Simulation summary

formula	space group	theory	cell volume per atom [A^3/atom]
Ag₂MnS₃	Cc	r2SCAN meta-GGA	22
Zr₂Ru₅ZnSi₂	P4/mbm	r2SCAN meta-GGA	15
Ba2YB18	P4/mmm	r2SCAN meta-GGA	11
Cs₄CaU₃O₁₂	Im3̄m	r2SCAN meta-GGA	17